First-principles data

r2SCAN meta-GGA run on Cd₄TeSe₃ [P4̄3m, cubic] finished: bandgap temperature coefficient dE_g/dT at room temperature = -0.30 meV/K, zero-point renormalisation (ZPR) of E_g = -51 meV, E_g(300 K) − E_g(static lattice) = -119 meV, E_g(300 K) − E_g(0 K) = -68 meV, mean optical dielectric constant = 6.90